First-principles data

r2SCAN+rVV10 run on non-crystalline SiO₂ with 4.1 surface OH groups per square nanometer, RuO4 adsorbed on a full inhibitor layer of methanesulfonic acid (bound by MeSO3H + OH* → CH3SO3* + H2O; 3.4 per nm²), less one molecule per cell,, 1.45 nm² supercell (remark: not checked against measurements; one patch of a glass that a learned potential made; the slab has a lower form) finished: molecular adsorption energy (negative if bound) = -0.61 eV